{"formula": "Cs2AgRhCl6", "sg": "Fm-3m", "xc": "r²SCAN+rVV10", "net moment [μB per atom]": 0.00}
{"formula": "Li2MgSi", "sg": "F-43m", "xc": "DFT (r2SCAN)", "net moment [μB per atom]": 0.00}
{"formula": "PrAcI6", "sg": "P-6", "xc": "r²SCAN+rVV10", "remark": "4f moments left out", "net moment [μB per atom]": 0.00}
{"formula": "Li4MnFe3O8", "sg": "C2/m", "xc": "r²SCAN+U", "net moment [μB per atom]": 0.69}